DFT results

crystal	space group	theory	atomic volume [Å3/atom]
Pt2RhIn	I4/mmm	r²SCAN	16.0
Ac2 At2 Sn1	R$\bar{3}$m	r2SCAN+rVV10	45.6